DFT results

MACE-MPA-0 (machine-learned potential) predicts that Sc2Pd9Ga [P4/mmm, #123] (remark: without LO-TO splitting) has a highest zone-center phonon of 210 cm-1.
GLLB-SC predicts that PSF3 [Pmn21] (at 8 GPa) (remark: doubtful) has an electron effective mass of 0.85 m_e.